Calculated properties

- reaction Ru(C2H5)Cp(CO)2* + H* → Ru(C2H5)(CO)2* + CpH* on Ru(0001) precovered with 10.1 H per nm², 1.59 nm² cell: optB88-vdW//rev-vdW-DF2 (remark: the same calculation in rev-vdW-DF2 missed its lab check on clean surfaces' barriers; the layer rearranges into a higher form than its reference, and a lower one may exist; the search may have missed a lower arrangement of the layer; a lower path, on which other bonds change too, may exist; only an estimate, as no saddle converged; the clean surface's cell may differ in width; the clean surface's value is doubtful) transition-state destabilisation relative to the clean surface, both energies referenced to the gas (positive = less stable) 1.25 eV
- reaction Ir(MeCp)(cod)* → Ir(cyclo[C(CH2)CHCHCHCH])(cod)* + H* on Ir(111) precovered with 0.6 (MeCp) per nm², 1.61 nm² cell, cod: 1,5-cyclooctadiene: RPBE//rev-vdW-DF2 (remark: it binds differently on the clean surface) transition-state destabilisation relative to the clean surface, both energies referenced to the gas (positive = less stable) 0.29 eV